Calculated properties

F-43m ZnS(110) on Pnnm PtO2(010), fit 2; r2SCAN+rVV10; ideal work of separation 1.54 J m⁻²; minimum atom–atom distance between film and substrate 1.64 Å; interface dipole -2.16 eV
tetragonal CuMnAs (001)/hexagonal Mg (0001) stack; r2SCAN+rVV10; ideal work of separation 2.61 J m⁻²; minimum atom–atom distance between film and substrate 2.59 Å; interfacial contact potential 0.861 eV
C2/m NbSb2(20-1) on P-1 HfZrO4(001) [baddeleyite (001)]; r2SCAN+rVV10 (remark: this method failed a lab check: work of separation); ideal work of separation 0.966 J m⁻²
rhombohedral Y₂C (0001)/hexagonal MoSe₂ (0001) stack; r2SCAN+rVV10 (remark: this method failed a lab check: work of separation); ideal work of separation 1.46 J m⁻²
P63/mmc MoSe2(0001) on Imma Ca3GeO(110); r2SCAN+rVV10; ideal work of separation 0.635 J m⁻²; minimum atom–atom distance between film and substrate 2.67 Å; interface dipole 1.67 eV
trigonal CaI₂ (0001)/rhombohedral KLaTe₂ (0001) stack; r2SCAN+rVV10; ideal work of separation 0.182 J m⁻²; minimum atom–atom distance between film and substrate 3.68 Å; interface dipole 0.379 eV
hexagonal La (0001)/rhombohedral Bi (0001) stack, coincidence cell 2; r2SCAN+rVV10; ideal work of separation 1.25 J m⁻²; minimum atom–atom distance between film and substrate 3.13 Å; interfacial contact potential -0.818 eV
P4/nmm SrHCl(001) on P21/m In6S7(101); r2SCAN+rVV10; ideal work of separation 0.283 J m⁻²; minimum atom–atom distance between film and substrate 2.78 Å; interface dipole -0.185 eV
I4/mmm Ba2ZrO4(001) on I-42d CdSnAs2(110), fit 2; r2SCAN+rVV10; ideal work of separation 0.625 J m⁻²; minimum atom–atom distance between film and substrate 1.98 Å; interface dipole -2.08 eV
palmierite-type Ba₃V₂O₈ (011̄2)/cubic InSb (110) stack; r2SCAN+rVV10; ideal work of separation 0.445 J m⁻²; minimum atom–atom distance between film and substrate 2.17 Å; interface dipole -1.24 eV
B2 NdHg (100)/orthorhombic perovskite CaMnO₃ (010) stack; r2SCAN+rVV10 (remark: this method failed a lab check: work of separation); ideal work of separation 6.34 J m⁻²
chalcopyrite MgGeAs₂ (100)/cubic Cs₂PtCl₆ (111) stack; r2SCAN+rVV10; ideal work of separation 0.364 J m⁻²; minimum atom–atom distance between film and substrate 2.24 Å; interface dipole -0.412 eV